Calculated properties

Zr2WGe2Si4 [C222] was studied in DFT (LDA), where its atomic volume equals 15 Å^3/atom.

Within MACE-MPA-0 (machine-learned potential), SnIn4O8 [No. 12] is found to have an atomic volume of 15 Å^3/atom.